ordered PbS0.6Se0.4(110) surface [C2/m], 8.0 Å thick by GGA-PBEsol -> E_surf 0.43 J/m²
NiNbSi2(100) surface [P4/nmm], 3.5 Å thick by HISS -> total magnetic moment per atom 0.00 μ_B/atom
Zn2Ru2LaC [P4/mmm], boron replacing carbon (B(C)), 1-in-4 replacement by MACE-MPA-0 (machine-learned potential) -> substitution energy E_sub -0.73 eV
Pd15Nb2HfSi3 [Cmmm] by HSE12 -> density of states within about 0.4 eV of the Fermi energy 0.391 states/eV per atom
TiAgAl2 [I-4m2] by v2-sregTM -> density of states within about 0.4 eV of the Fermi energy 0.793 states/eV per atom
corundum-type Ti2O3, indium replacing titanium (In(Ti)), 1-in-16 replacement by GGA-PBEsol -> substitution energy E_sub 4.54 eV
Ti8C3N2 [C2/m], neutral titanium vacancy (V(Ti)) (next to 2 C and 1 N), supercell size: 26 atoms, reference: pure elements by HSE (remark: doubtful: it includes the strain energy of another functional's geometry) -> ΔEf 4.05 eV
PtSnS2Se2, ultrathin sheet by HSE -> calculated largest gap near EF 1.695 eV, calculated electronic gap between occupied and empty levels 1.695 eV